GGA-PBEsol gives IrNiSi (Pnma) an average volume per atom of 12.1 A^3/atom.
r2SCAN+DMFT at 600 K with a fixed double counting, paramagnetic predicts that Hf6NiAl2 (Ama2) has an energy gap from paramagnetic DMFT of 0.0 eV, an effective mass enhancement from dynamical mean-field theory of 1.01, a Sommerfeld coefficient γ per formula unit from DMFT of 17.0 mJ/(mol K²), a maximum root-mean-square z component of the instantaneous local moment in DMFT of 1.04 μ_B and a maximum persistent local magnetic moment along one axis in the paramagnetic state (DMFT) of 0.02 μ_B.
diffusion Monte Carlo on cohesion (with LDA's fixed nodes, against r2SCAN) gives hilgardite-1A (Ca2B5O9Cl·H2O) (P1) a diffusion Monte Carlo correction to the cohesive energy of -0.05 eV per atom.
r2SCAN meta-GGA predicts that Os7Sc4Ge6 (Im-3m) has a ΔHf of -0.48 eV per atom.
HSE06 hybrid DFT predicts that CaSO4·2H2O (C2/c) has a theoretical minimum direct energy gap of 7.90 eV.
r2SCAN+U+V gives CrIn2S4 (Imma) (element: Cr) an average linear-response Hubbard U (r2SCAN) of 6.54 eV and an average metal–ligand intersite Hubbard V from linear response (r2SCAN) of 0.55 eV.
r2SCAN meta-GGA gives HfMgF6 (Fm-3m) an average volume per atom of 15.7 A^3/atom.
AFQMC on the volume (with the RPA's size correction) predicts that Ag2BaO2 (I4_1/amd) has a B_AFQMC of 65.3 GPa, an AFQMC equilibrium volume of 18.44 A^3/atom and a ΔV/V (AFQMC − DFT) of -0.5 %.
r2SCAN meta-GGA gives the (10-18) surface of Ga2ZnSc3 (P-3m1) an E_vac − EF of 3.60 eV.
r2SCAN+U predicts that Fe2O4B warwickite (P2_1/c) has a D_calc of 4.44 g cm⁻³ and an energy above the lowest-energy combination of other phases of 25 meV/atom.
HSE06 hybrid DFT gives Zn2BiLi3O6 (C2/m) a theoretical VBM–CBM gap of 3.11 eV.
derived from diffusion Monte Carlo on cohesion (with LDA's fixed nodes) and from the RPA on formation and cohesion (on r2SCAN's orbitals) predicts that magnesite (MgCO3) (R-3c) has a cohesive-energy deficit in the random-phase approximation (RPA) of 0.32 eV per atom.
r2SCAN meta-GGA gives Au2PdNd2 (C2/m) an average volume per atom of 23.6 A^3/atom.
r2SCAN meta-GGA predicts that Nb5Ba2O9 (P4/mmm) has a rigidity modulus of 116 GPa and a Young's modulus (Y) of 289 GPa.
r2SCAN meta-GGA gives the (110) surface of Ru7Sc4Ge6 (Im-3m) a surface energy of 1.73 J m⁻².
r2SCAN+DMFT at 600 K with a fixed double counting gives Ir2Co13 (P-1) a magnetic-ion share of the DMFT DOS at the gap edge where that share is smaller (0 if gapless or if a wide band sets the gap) of 0.00 %.
diffusion Monte Carlo on cohesion (with LDA's fixed nodes) predicts that Si2C6H18S (C2/c) has a DMC atomization energy per atom of 4.01 eV per atom.
r2SCAN+rVV10 predicts that MgHgF4 (P21/c) has a theoretical VBM–CBM gap of 2.87 eV.
r2SCAN meta-GGA predicts that Zn2Co3Ge2 (R-3m) (remark: not an altermagnet) has a transport spin polarization for the optimal current direction of 0.00 %, a max. AM spin splitting of 0.00 eV and an average altermagnetic (AM) splitting of opposite-spin bands of 0.000 eV.
r2SCAN meta-GGA gives TlKSiSe3 (C2/m) an energy to release solid Se of 0.95 eV per Se atom and a weight loss as selenium in the first decomposition step of 7.8 %.
r2SCAN meta-GGA predicts that YSmS2 (R-3m) has a rigidity modulus of 45.3 GPa and a Young's modulus (Y) of 118 GPa.
r2SCAN meta-GGA gives Co2LaGe2 (I4/mmm) an average volume per atom of 17.3 A^3/atom.
PBEsol+DMFT at 600 K with a fixed double counting, paramagnetic gives Fe3Co4Ge (P4/mmm) an energy gap from paramagnetic DMFT of 0.0 eV, a maximum root-mean-square z component of the instantaneous local moment in DMFT of 2.76 μ_B and a maximum persistent local magnetic moment along one axis in the paramagnetic state (DMFT) of 2.50 μ_B.
HSE06 hybrid DFT predicts that ordered Mg0.5Zn0.5Te (Pmn2_1) has a theoretical VBM–CBM gap of 2.70 eV.
r2SCAN+U gives VBa2Si2O8 (P4bm) a bulk elastic modulus of 90 GPa.
r2SCAN meta-GGA gives Cu3AsO4 (P-3m1) a ΔHf of -0.77 eV per atom.
r2SCAN+rVV10 predicts that AuK2P (Cmcm) has a ΔHf of -0.58 eV per atom.
r2SCAN meta-GGA predicts that PbLa2H2 (I4/mmm) has a D_calc of 7.73 g cm⁻³, an energy above the lowest-energy combination of other phases of -37 meV/atom, an E_coh of 3.88 eV per atom and a D(EF) of 0.13 per eV per atom.
r2SCAN meta-GGA predicts that the (010) surface of B4C (Cm) has an ionization potential of 5.53 eV.
r2SCAN+rVV10 gives rock-salt barium monotelluride a ΔHf of -2.11 eV per atom. Measurements on it find a formation enthalpy of -269.6 kJ/mol, or -1.397 eV/atom.
r2SCAN meta-GGA gives the (112) surface of CrNiP (Pnma) a surface energy of 1.63 J m⁻².
r2SCAN meta-GGA predicts that Ga2Sr3O6 (I4/mmm) has a theoretical dE_g/d ln V of -4.76 eV, a band gap pressure coefficient of 37.8 meV per GPa and a theoretical dE_g^dir/d ln V of -5.02 eV.